DFT results

At the GGA-PBEsol level, the Al impurity on the (0001) surface of elemental ruthenium (space group No. 194) (one Al adatom for each 8.1 Å of step, occupying an fcc hollow on the terrace, with the square-microfaceted close-packed A step, on a non-reconstructed (011̄9) vicinal face whose terraces average 10.5 Å across and are bounded alternately by A and B steps) shows a height h above the ideal (unrelaxed) terrace of 1.86 Å and a shortest Al-Ru interatomic distance of 2.49 Å.